DFT results

formula, symmetry, case, method, "net atomic charge of Ag from Bader analysis, defect charge state +1 [e]", "net atomic charge of Ag from Bader analysis, defect charge state -1 [e]"
ordered Ga0.25Al0.75P, P-43m, "interstitial silver, atomically ordered alloy", r²SCAN, -0.03, 0.06